Calculated properties

With r2SCAN+rVV10, we obtain for PdGeS3 (C2/m) a V/N of 21 Å³ per atom.